zinc blende gallium(III) arsenide, interstitial Mo, overall spin moment 1 μB when the defect charge is +1, 0 μB when it is 0 by HISS → ΔQ (+1/0) 2.40 amu^½ Å, largest single-atom relaxation between charge states +1 and 0 0.14 Å
α-aluminium oxide, La-on-Al substitution, overall spin moment 1 μB when the defect charge is +1, 0 μB when it is 0 by r2SCAN meta-GGA → ΔQ (+1/0) 1.14 amu^½ Å, largest single-atom relaxation between charge states +1 and 0 0.07 Å
diamond-cubic germanium, In–vacancy pair, overall spin moment 1 μB when the defect charge is -2, 0 μB when it is -3 by DD-r2SCAN (remark: it has rearranged away from the named sites; depends on the cell's size) → ΔQ (-2/-3) 0.72 amu^½ Å, largest single-atom relaxation between charge states -2 and -3 0.02 Å
Zn on Al's site near the interface of amorphous Al2O3 on amorphous InGaZn4O7, 1.9 Å into the amorphous Al2O3 from interface 2, at a site bonded to 5 O by HSE06 hybrid DFT (remark: one site in one model; a metastable level; involves a charge at which the stack's own anions bond to each other; not converged with the cell's size; this method missed its lab check; includes rebonding) → ΔQ (+1/0) 19.9 amu^½ Å
α-quartz silicon dioxide (space group P3₂21), defect pair of interstitial H and a P-on-Si substitution, overall spin moment 0 μB when the defect charge is +2, 1 μB when it is +1 by HSE06 hybrid DFT (remark: it has rearranged away from the named sites; one charge is never the lowest (negative U); the pair isn't bound at some charges) → ΔQ (+2/+1) 7.25 amu^½ Å, largest single-atom relaxation between charge states +2 and +1 1.05 Å
β-trisilicon tetranitride, defect pair of interstitial O and interstitial O, overall spin moment 1 μB when the defect charge is -1, 0 μB when it is -2 by HSE06 hybrid DFT → ΔQ (-1/-2) 3.12 amu^½ Å, largest single-atom relaxation between charge states -1 and -2 0.47 Å
α-gallium(III) nitride, defect pair of the N self-interstitial and a Sc-on-Ga substitution, overall spin moment 1 μB when the defect charge is +2, 2 μB when it is +1 by HISS → ΔQ (+2/+1) 3.45 amu^½ Å, largest single-atom relaxation between charge states +2 and +1 0.53 Å
A-lanthanum(III) oxide, N-on-O substitution, total magnetic moment 0 μB for q = +7 and 1 μB for q = +6, metastable configuration at q = +6 by r2SCAN meta-GGA (remark: it has rearranged away from the named sites; one charge is never the lowest (negative U); an unsure charge correction) → ΔQ (+7/+6) 5.59 amu^½ Å, largest single-atom relaxation between charge states +7 and +6 0.29 Å
4H-carborundum (space group P6₃mc), defect pair of a Ti-on-Si substitution and a P-on-C substitution, on the quasi-cubic site of C and the quasi-cubic site of Si, net spin 0 μB at charge +1 and 1 μB at charge 0 by HISS → ΔQ (+1/0) 0.89 amu^½ Å, largest single-atom relaxation between charge states +1 and 0 0.09 Å
wurtzite aluminium nitride (space group P6₃mc), defect pair of a N vacancy and a Hf-on-Al substitution, overall spin moment 0 μB when the defect charge is +2, 1 μB when it is +1 by r2SCAN meta-GGA (remark: the pair isn't bound at some charges) → ΔQ (+2/+1) 1.52 amu^½ Å, largest single-atom relaxation between charge states +2 and +1 0.13 Å
h-boron nitride, Be-on-B substitution, overall spin moment 1 μB when the defect charge is 0, 0 μB when it is -1 by HISS → ΔQ (0/-1) 0.47 amu^½ Å, largest single-atom relaxation between charge states 0 and -1 0.07 Å
beta-Ga2O3 (space group C2/m), P on O's site, on the O site with 4 Ga neighbours at a mean 2.01 Å, net spin 0 μB at charge +5 and 1 μB at charge +4 by HISS (remark: it has rearranged away from the named sites; the same atoms are lower as another defect; one charge is never the lowest (negative U); an unsure charge correction) → ΔQ (+5/+4) 4.28 amu^½ Å, largest single-atom relaxation between charge states +5 and +4 0.47 Å
m-zirconium oxide, Cu-on-Zr substitution, overall spin moment 2 μB when the defect charge is +1, 1 μB when it is 0 by DD-r2SCAN (remark: the same atoms are lower as another defect) → ΔQ (+1/0) 2.74 amu^½ Å, largest single-atom relaxation between charge states +1 and 0 0.19 Å
monoclinic HfO2 (space group P21/c), W on Hf's site next to a vacancy of O, on the O site with 4 Hf neighbours at a mean 2.20 Å, net spin 2 μB at charge 0 and 3 μB at charge -1, in a metastable form at charge -1 by DD-r2SCAN → ΔQ (0/-1) 2.67 amu^½ Å, largest single-atom relaxation between charge states 0 and -1 0.14 Å
diamond cubic elemental silicon, defect pair of interstitial Na and a C substitutional, overall spin moment 1 μB when the defect charge is 0, 0 μB when it is -1 by HSE06 hybrid DFT (remark: one charge is never the lowest (negative U); the pair isn't bound at some charges) → ΔQ (0/-1) 3.53 amu^½ Å, largest single-atom relaxation between charge states 0 and -1 0.57 Å
C (space group Fd-3m), N on C's site next to a vacancy of C, net spin 2 μB at charge -1 and 1 μB at charge -2 by r2SCAN meta-GGA → ΔQ (-1/-2) 0.35 amu^½ Å, largest single-atom relaxation between charge states -1 and -2 0.04 Å
cubic gallium(III) phosphide, Hf-on-Ga substitution, overall spin moment 0 μB when the defect charge is +1, 1 μB when it is 0 by DD-r2SCAN → ΔQ (+1/0) 1.16 amu^½ Å, largest single-atom relaxation between charge states +1 and 0 0.03 Å
zinc-blende ZnSe (space group F-43m), Pb on Zn's site, net spin 1 μB at charge +1 and 0 μB at charge 0 by HISS → ΔQ (+1/0) 2.43 amu^½ Å, largest single-atom relaxation between charge states +1 and 0 0.11 Å
interstitial H in the Al₂O₃/Ge(001) interface region, interface 1 (upper (001) face of Ge, against Al₂O₃), 3.9 Å deep in Ge, 2 bonded Ge neighbours when charged +1, 1 when charged -1 by HSE06 hybrid DFT (remark: one site in one model; this method missed its lab check; includes rebonding) → ΔQ (+1/-1) 8.8 amu^½ Å
H_i near HfO₂/Ga-terminated GaAs(001), 0.1 Å into the GaAs from interface 2, the lower cation-terminated (001) face of GaAs against HfO2, bonded to 1 O at charge +1, bonded to 1 Ga + 1 Hf at charge -1 by HSE06 hybrid DFT (remark: one site in one model; this method missed its lab check; includes rebonding) → ΔQ (+1/-1) 13.9 amu^½ Å
indium gallium zinc oxide (space group P2/m), defect pair of a Zn vacancy and a Sn-on-Ga substitution, cation-ordered structure, total magnetic moment 1 μB for q = +2 and 0 μB for q = +1 by DD-r2SCAN (remark: one charge is never the lowest (negative U)) → ΔQ (+2/+1) 3.19 amu^½ Å, largest single-atom relaxation between charge states +2 and +1 0.29 Å
wurtzite ZnO (space group P63mc), Ga on Zn's site next to a vacancy of Zn, net spin 2 μB at charge +1 and 1 μB at charge 0 by HISS → ΔQ (+1/0) 2.77 amu^½ Å, largest single-atom relaxation between charge states +1 and 0 0.19 Å
boron in place of silicon close to where SiO₂ meets the polar surfaces of the 4H polytype of SiC, 1.5 Å into the amorphous SiO2 from interface 2, the C face, (000-1), of 4H-SiC against SiO2, at a site bonded to 1 C + 3 O by HSE06 hybrid DFT (remark: one site in one model; this method missed its lab check; includes rebonding) → ΔQ (+1/0) 5.4 amu^½ Å
HfSiO₄/Si(001) interface with a nearby oxygen vacancy, 0.8 Å past interface 1, in the a-HfSiO₄ film covering the top (001) face of Si, site's bonded neighbours: 2 Si by HSE06 hybrid DFT (remark: one site in one model; one charge is only metastable; a nearby site is lower; a lower state of another sort isn't counted; this method missed its lab check; includes rebonding) → ΔQ (+1/0) 12.1 amu^½ Å